Formula & Symmetry & System & Functional & Electron band mass [m₀] \\
\hline
CdI$_6$K$_2$Sn & R3 & +1% biaxial strain in the (0001) plane & GLLB-SC & 0.37 \\
COSe & R3m & +4.5% biaxial strain in the (10-10) plane & rVV10 & 1.36 \\